The reaction Ru(PhEt)(Et-chd) → Ru(PhEt)* + Et-chd (Ru(PhEt)(Et-chd) = (1-ethyl-1,4-cyclohexadiene)(ethylbenzene)ruthenium) at a full inhibitor layer of bis(dimethylamino)dimethylsilane (bound by SiMe2(NMe2)2 + H* → SiC4H12N* + C2H7N; 2.1 per nm²) on amorphous SiO2 with 4.1 OH per nm² (1.45 nm² cell, gas at 10 Pa) was studied in transition-state theory on optB88-vdW//r2SCAN+rVV10 (remark: not checked against measurements; a spectator ligand has slipped on or left its metal; from a constrained structure, not a true saddle; one patch of a glass that a learned potential made; other bonds change too; the slab has a lower form; the true top may be higher; with estimated vibrations), where its log10(net TOF / s⁻¹) at 150 °C, without competing reactions equals -23.4, its log10(net TOF / s⁻¹) at 250 °C, without competing reactions equals -19.4 and its log10(net TOF / s⁻¹) at 350 °C, without competing reactions equals -16.6.